We ran scalar-relativistic r²SCAN on the Ti–Sb pair (neutral atoms, isolated) (interaction energy as a fraction of the bare internuclear repulsion, lowest state identified) (remark: not checked against measurements; r2SCAN's free Ti atom has a configuration that isn't the lowest in CCSD(T)) and found that its screening function (1 Å apart) is 0.0104, its screening function (1.1 Å apart) is 0.00767, its screening function (1.2 Å apart) is 0.00555, its screening function (1.3 Å apart) is 0.00397, its screening function (1.4 Å apart) is 0.00283 and its screening function (1.5 Å apart) is 0.00201. When the Pt–Bi pair (neutral atoms, isolated) (interaction energy as a fraction of the bare internuclear repulsion, lowest state identified) is calculated with scalar-relativistic r²SCAN (remark: not checked against measurements; lacks spin-orbit coupling, which matters here), the screening function (2 Å apart) is 6.86e-06, the screening function (2.2 Å apart) is -5.72e-05 and the screening function (2.4 Å apart) is -7.83e-05. When the H–C pair (neutral atoms, isolated) (interaction energy as a fraction of the bare internuclear repulsion, lowest state identified) is calculated with scalar-relativistic r²SCAN (remark: not checked against measurements), the screening function (0.25 Å apart) is 0.372, the screening function (0.3 Å apart) is 0.311, the screening function (0.35 Å apart) is 0.255, the screening function (0.4 Å apart) is 0.206, the screening function (0.45 Å apart) is 0.162 and the screening function (0.5 Å apart) is 0.124. When the La–Hg pair (neutral atoms, isolated) (interaction energy as a fraction of the bare internuclear repulsion, lowest state identified) is calculated with scalar-relativistic r²SCAN (remark: not checked against measurements), the screening function (0.4 Å apart) is 0.0572, the screening function (0.45 Å apart) is 0.0451, the screening function (0.5 Å apart) is 0.0363, the screening function (0.6 Å apart) is 0.0241, the screening function (0.7 Å apart) is 0.0162 and the screening function (0.8 Å apart) is 0.0112. We ran scalar-relativistic r²SCAN on the S–Tl pair (neutral atoms, isolated) (interaction energy as a fraction of the bare internuclear repulsion, lowest state identified) (remark: not checked against measurements; lacks spin-orbit coupling, which matters here) and found that its screening function (1.6 Å apart) is 0.000738, its screening function (1.8 Å apart) is 0.000116, its screening function (2 Å apart) is -0.000197 and its screening function (2.2 Å apart) is -0.000337. We ran scalar-relativistic r²SCAN on the Ne–Mn pair (neutral atoms, isolated) (interaction energy as a fraction of the bare internuclear repulsion, lowest state identified) (remark: not checked against measurements) and found that its screening function (0.4 Å apart) is 0.114, its screening function (0.45 Å apart) is 0.0895, its screening function (0.5 Å apart) is 0.0710, its screening function (0.6 Å apart) is 0.0466, its screening function (0.7 Å apart) is 0.0325 and its screening function (0.8 Å apart) is 0.0240. When the O–K pair (neutral atoms, isolated) (interaction energy as a fraction of the bare internuclear repulsion, lowest state identified) is calculated with scalar-relativistic r²SCAN (remark: not checked against measurements), the screening function (0.1 Å apart) is 0.512, the screening function (0.125 Å apart) is 0.449, the screening function (0.15 Å apart) is 0.398, the screening function (0.2 Å apart) is 0.313, the screening function (0.25 Å apart) is 0.247 and the screening function (0.3 Å apart) is 0.196. When the Sc–Rh pair (neutral atoms, isolated) (interaction energy as a fraction of the bare internuclear repulsion, lowest state identified) is calculated with scalar-relativistic r²SCAN (remark: not checked against measurements), the screening function (0.6 Å apart) is 0.0410, the screening function (0.7 Å apart) is 0.0272, the screening function (0.8 Å apart) is 0.0176, the screening function (0.9 Å apart) is 0.0115, the screening function (1 Å apart) is 0.00755 and the screening function (1.1 Å apart) is 0.00490. When the Ru–Re pair (neutral atoms, isolated) (interaction energy as a fraction of the bare internuclear repulsion, lowest state identified) is calculated with scalar-relativistic r²SCAN (remark: not checked against measurements; lacks spin-orbit coupling, which matters here), the screening function (1.1 Å apart) is 0.00313, the screening function (1.2 Å apart) is 0.00201, the screening function (1.3 Å apart) is 0.00125, the screening function (1.4 Å apart) is 0.000729, the screening function (1.5 Å apart) is 0.000386 and the screening function (1.6 Å apart) is 0.000162. We ran scalar-relativistic r²SCAN on an isolated pair of neutral F and Se atoms (lowest electronic state found, the interaction energy over the bare nuclei's repulsion) (remark: not checked against measurements) and found that its screening function (0.15 Å apart) is 0.347, its screening function (0.2 Å apart) is 0.267, its screening function (0.25 Å apart) is 0.214, its screening function (0.3 Å apart) is 0.170, its screening function (0.35 Å apart) is 0.134 and its screening function (0.4 Å apart) is 0.107. When the Sb–Tl pair (neutral atoms, isolated) (interaction energy as a fraction of the bare internuclear repulsion, lowest state identified) is calculated with scalar-relativistic r²SCAN (remark: not checked against measurements), the screening function (0.4 Å apart) is 0.0598, the screening function (0.45 Å apart) is 0.0472, the screening function (0.5 Å apart) is 0.0381, the screening function (0.6 Å apart) is 0.0257, the screening function (0.7 Å apart) is 0.0175 and the screening function (0.8 Å apart) is 0.0120. We ran scalar-relativistic r²SCAN on the Sc–Xe pair (neutral atoms, isolated) (interaction energy as a fraction of the bare internuclear repulsion, lowest state identified) (remark: not checked against measurements) and found that its screening function (2 Å apart) is 0.000740, its screening function (2.2 Å apart) is 0.000413, its screening function (2.4 Å apart) is 0.000229, its screening function (2.6 Å apart) is 0.000130, its screening function (2.8 Å apart) is 7.76e-05 and its screening function (3 Å apart) is 4.86e-05.